DFT results

Na3Ni2PtO6 (C2/m)
functional: r²SCAN+U
heat of formation: -1.4 eV atom⁻¹

Sr4MgIn (C2/c)
functional: r²SCAN
In 5s orbital occupancy per atom: 1.7
barycentre of the filled part of the In 5s band referenced to the Fermi energy: -5.08 eV
In 5p orbital occupancy per atom: 3.7
barycentre of the filled part of the In 5p band referenced to the Fermi energy: -0.91 eV